Calculated properties

| Formula | Symmetry | System | Theory | Formation energy per atom [eV atom⁻¹] |
|---|---|---|---|---|
| Hf₅BN₃ | P3m1 | - | r2SCAN | -1.4 |
| Hf₉Zr₁₂N₂₂ | P3̄m1 | - | r2SCAN | -1.9 |
| Sb(BF₄)F₄ | Cmcm | - | rev-vdW-DF2 | -2.4 |
| Ca7CuZn8O16 | P21 | - | r2SCANh | -2.2 |
| TaWReC₂N | Pmm2 | spin-paired calculation | r2SCAN | -0.4 |
| TiTa2C3 | Immm | - | r2SCAN | -0.8 |
| Hf₃SnO₈ | C2/c | - | r2SCAN | -3.3 |
| NdGeTaO₆ | P312 | - | r2SCAN | -2.9 |
| TiPt₂ | Immm | - | r2SCAN | -0.9 |
| Ag₂₄PoS₇Br₈ | P1̄ | - | r2SCANh | -0.3 |
| scandium(III) telluride | P3̄1c | - | r2SCAN+rVV10 | -1.4 |
| BaGd₃YSi₃O₁₃ | P6₃ | - | r2SCAN | -3.5 |
| MoBSb | C2/m | - | r2SCAN | -0.1 |
| Bi2Ti4O11 | C2/c | - | r2SCAN | -2.8 |
| NaGaSe₂ | Fdd2 | - | r2SCAN+rVV10 | -1.0 |
| Sc₂BiAs | P4/nmm | - | r2SCAN | -1.2 |
| Sc₃Hf₆Co₈ | I4/mmm | - | r2SCAN | -0.4 |
| K₃HgInTeS₃ | P2₁/c | - | r2SCAN | -1.0 |
| Mg₃Hg₄Cd₈SnS₁₆ | P4̄m2 | - | HSEsol | -0.7 |
| Cu₁₈Ni₄Te₁₅ | P4mm | - | r2SCAN | 0.0 |
| AgZn₂IrO₄ | P3̄m1 | - | r2SCAN | -1.1 |
| Sc₂W₅B₇ | Cmcm | - | r2SCAN | -0.5 |
| Lu₃TaO₇ | C222₁ | spin-paired calculation | r2SCANh | -3.7 |
| CsCdAs | P6₃/mmc | - | r2SCAN | -0.5 |
| Cu₇Te₆ | P3̄m1 | - | r2SCAN+rVV10 | 0.0 |
| Mg₄CdTe₅ | P6₃/mmc | - | HSE06+D3 | -0.9 |
| SrPb₂Cd₂S₃F₄ | P4̄m2 | - | r2SCAN | -2.0 |
| BaCu₂Si | P6₃/mmc | - | r2SCAN | -0.3 |
| BiGe₃Te₄ | Pm | - | optB86b-vdW | 0.0 |
| LiNi₅Sn₃ | P3m1 | - | r2SCAN | 0.0 |
| Zr2Tl2N | P-3m1 | - | r2SCAN | -0.7 |
| La4Sc4PS10Cl | P1 | - | r2SCAN | -2.3 |